We ran MACE-MPA-0 (machine-learned potential) on Pt2LiIn intermetallic (No. 123) and found that its lowest optical-branch frequency at the BZ center (negative for an imaginary mode) is 84.17 cm-1.